Simulation summary

heavily selenium-doped β-Ga₂O₃ (C2/m) with dopants occupying 4.17% of the gallium sites (1.6×10²¹ atoms/cm³) (ordered neutral dopants, site CN = 4 (O neighbors), undoped-host lattice (r2SCAN), site sym. m, w/o SOC) was studied in r2SCAN meta-GGA (remark: not checked against measurements; another form is close in energy, and other methods may prefer it), where its computed mean energy of the minority-spin Se p level in the gap (above the valence band edge) equals 3.12 eV, its computed bottom of the minority-spin Se p level in the gap (above the valence band edge) equals 3.07 eV, its computed top of the minority-spin Se p level in the gap (above the valence band edge) equals 3.15 eV, its filling of the minority-spin Se p level in the gap equals 0.0 % and its share on Se of the minority-spin Se p level in the gap equals 53 %.